Simulation summary

| formula | space group | system | functional | remark | Debye temperature from elastic constants [K] |
|---|---|---|---|---|---|
| NiSiP2 | P-4m2 | - | PBEsol | - | 447.8 |
| Mo2RuCo | P4/mmm | - | r2SCAN | - | 469.4 |
| Sc5Co4Si | P4/mmm | - | r2SCAN | - | 456.0 |
| YAg5 | C2/m | - | PBEsol | doubtful: it relaxed to a cell whose proportions differ from the given one's by over 8% | 200.9 |
| PtPdAuGa | P4mm | - | PBEsol | - | 239.9 |
| Ca2TeCl2 | P-3m1 | - | LDA | - | 272.1 |
| Pb3ZnSe2Te2 | Pmm2 | - | r2SCAN | - | 164.3 |
| Mn5Fe | Cm | - | PBEsol | - | 639.0 |
| Li3LuAs2 | P-3m1 | - | HSE06 | - | 383.2 |
| CuGa2Te4 | I-42m | relaxed from I-42m | r2SCAN | - | 184.3 |
| In7P3As3Sb | Imm2 | - | MACE-MPA-0 (machine-learned potential) | - | 226.7 |
| Hf2ZrTaW4Si4 | Amm2 | - | PBEsol | - | 394.2 |
| BaSBr | Immm | - | PBEsol | - | 139.2 |
| V3Ga3Al2 | Pmmm | - | PBEsol | - | 467.3 |
| ZrPd2O6 | P-31m | - | r2SCAN | - | 559.9 |
| W2Ta2C3 | C2/m | - | r2SCAN | - | 488.1 |
| Ge7Si2C3 | Cm | - | MACE-MPA-0 (machine-learned potential) | - | 389.8 |
| Ga8In4AsPSb10 | Cm | - | PET-OMAD-S (machine-learned potential) | - | 220.3 |
| Na6H2ClF3 | Cm | - | r2SCAN | - | 432.6 |
| Rb6O2ClBr | Cmmm | - | r2SCAN | - | 167.2 |
| Ni3Ga | I4/mmm | - | r2SCAN | - | 413.4 |
| MoPtTi | Cmmm | - | PBEsol | - | 316.4 |
| PtSi (platinum silicide) | P6_3/mmc | - | r2SCAN | - | 306.8 |
| NaBrI6 | R-3m | - | PBEsol | - | 109.6 |